ωB97M-V/C-PCM//B3LYP-D4 predicts that the aqueous cleavage of the Si-N bond of Si(NHSiH3)(NH2)2-NHSiH3 (a cluster model of silicon nitride) by HF with H3PO4 (3 further explicit waters, etchant at 1 mol/L, its parts already together, associative path) (remark: this method missed its lab check) has a Gibbs energy of the third intermediate relative to the separated reactants (adduct, 25 °C) of -77.9 kJ/mol, a Gibbs energy of the fourth transition state relative to the separated reactants (Si-N breaks, 25 °C) of -54.3 kJ/mol and a Gibbs energy of the product complex relative to the separated reactants (25 °C) of -93.9 kJ/mol.